First-principles data

| crystal | symmetry | case | method | remark | substitution energy [eV] |
|---|---|---|---|---|---|
| CZTS | I-42m | Bi_{Sn}, sublattice concentration 1/4 | DFT (PBE) | - | 1.02 |
| TaWS2Se2 | P3m1 | I_{Se} (next to 3 W), sublattice concentration 1/8 | DFT-LDA | doubtful: it includes the strain energy of another functional's geometry | 0.96 |
| Ta6CN2 | P-31m | O_{N}, sublattice concentration 1/6 | SevenNet-l3i5 (machine-learned potential) | - | 0.12 |
| R8 Si | R-3 | Ge substituting for Si (site 2 of 2), 1 in 32 | MACE-MPA-0 (machine-learned potential) | doubtful | 0.20 |
| ordered Ge0.25Si0.75 | R-3 | Sb_{Ge}, sublattice concentration 1/8 | TPSS | doubtful: it includes the strain energy of another functional's geometry | 0.55 |
| IGZO | R3m | F_{O} (next to 1 Ga and 3 In), sublattice concentration 1/16 | DFT (PBEsol) | doubtful: it includes the strain energy of another functional's geometry | -0.10 |
| chalcopyrite silver aluminum telluride | - | In_{Al}, sublattice concentration 1/10 | DFT-LDA | - | 0.40 |
| ordered Ta0.5Nb0.5S1.5Se0.5 | P3m1 | Sb_{Nb}, sublattice concentration 1/4 | DFT-LDA | doubtful: it includes the strain energy of another functional's geometry | 4.23 |
| Ni3Cu3Sb2 | P-4m2 | Pb substituting for Sb (next to 8 Cu and 4 Ni), 1 in 8 | DFT (PBEsol) | - | 0.94 |
| CoNiSi2 | Pmc21 | Sn_{Si} (next to 4 Co, 2 Ni and 2 Si), sublattice concentration 1/16 | r²SCAN+rVV10 | doubtful: it includes the strain energy of another functional's geometry | 1.54 |
| HfTiN2 | P4/mmm | Sc substituting for Ti, 1 in 8 | optB88-vdW | doubtful: it includes the strain energy of another functional's geometry | -0.96 |
| Nb2W3C2N3 | P-6m2 | B_{C}, sublattice concentration 1/8 | DFT (PBE) | - | 0.23 |
| ordered PtGe0.5Si0.5 | Pmc21 | Sb_{Ge}, sublattice concentration 1/8 | r2SCAN meta-GGA | doubtful: it includes the strain energy of another functional's geometry | 1.03 |
| 6H-SiC | P63mc | Bi substituting for Si (site 1 of 3), 1 in 24 | RPBE | doubtful: it includes the strain energy of another functional's geometry | 6.21 |
| cinnabar-type cadmium telluride | - | As_{Te}, sublattice concentration 1/12 | rev-vdW-DF2 | doubtful: it includes the strain energy of another functional's geometry | 1.14 |
| HgTe | P3221 | As substituting for Te, 1 in 12 | r2SCAN meta-GGA | - | 1.05 |
| calcite-type gallium borate | R-3c | Zn atom occupying a B lattice site, 1 in every 8 substituted | r2SCAN meta-GGA | - | 6.47 |
| Mg2CdZn3O6 | P3m1 | H_{O} (site 3 of 6), sublattice concentration 1/18 | DFT (PBE) | - | 4.73 |
| NaBaPdH3 | P63/mmc | Ca substituting for Na, 1 in 6 | DFT (PBE) | - | 0.00 |
| ThRhSi3 | I4mm | Zn substituting for Si (4-fold site), 1 in 15 | r2SCAN meta-GGA | - | 0.26 |
| ordered Si0.5Sn0.5 | R-3m | Ga_{Si}, sublattice concentration 1/14 | DFT (PBEsol) | - | -0.80 |
| Y2Sc2InN5 | R3m | Pb_{In}, sublattice concentration 1/4 | DFT (PBEsol) | doubtful | 1.97 |
| alpha′-Ag3In | Pm-3m | Zn substituting for In, 1 in 8 | DFT (PBEsol) | - | 0.11 |
| VNbAs2Cl2 | P2/m | Ru_{Nb}, sublattice concentration 1/4 | DFT (PBEsol) | - | 1.28 |